According to HSE06+D3(BJ), ordered In0.5Ga0.5Te (R3m) has a calculated band gap of 0.7 eV.

According to HSE12s+SOC, MgPtPdGe (Pmmm) has a calculated band gap of 0.0 eV.

According to HSE06, Ag3Zn2Al (Cmmm) has a calculated band gap of 0.0 eV.

At the HSE06 level, NaLiSe (P4/nmm) shows a calculated band gap of 3.4 eV.

According to vdW-DF-cx, LiTaIrIn (F-43m) has a calculated band gap of 0.9 eV.

According to r²SCAN, Sr2IrZn (R3m) has a calculated band gap of 0.0 eV.

According to HSE06, MgCdSTe (Pmm2) (-4.5% equibiaxial strain in (001), other strain components zero) has a calculated band gap of 1.9 eV.

At the r²SCAN level, AlB3P3As (Pm) shows a calculated band gap of 0.5 eV.

According to rVV10, tellurium disulfide (R-3m) ((0001) plane strained biaxially by -2%) has a calculated band gap of 0.4 eV.

At the r2SCAN-L level, HfTi2AlC4 (Pmmm) shows a calculated band gap of 0.0 eV.

According to HSE06, normal spinel dimagnesium titanate has a calculated band gap of 6.4 eV.

According to WC, CsRbNa2S2 (P4mm) has a calculated band gap of 2.4 eV.